Simulation summary

According to HSE06+D3(BJ), PN [C2/m] has a mean atomic volume of 19 A^3/atom.

At the SCAN+rVV10 level, orthorhombic CsSnBr₃ [Pnma] shows a mean atomic volume of 36 A^3/atom.